Calculated properties

Compound  Case  Functional  Remark  Cartesian force constant between the bond's two atoms (along the bond) [eV/Å²]  Share of the named motion in the band [%]
a-SiO2 surface at a coverage of 4.1 OH/nm²  band of the Si-O stretch of OH bonded to Si (the higher in wavenumber of 2 such; 2 modes per cell) at the reacting site after the step O-H* + SiMe3(NMe2) → O-SiMe2(NMe2)* + CH4, slab model with a cell area of 1.5 nm²  r2SCAN+rVV10  one small patch, and a learned potential made the glass; noisy force constants; the product may have lower forms  29.5  78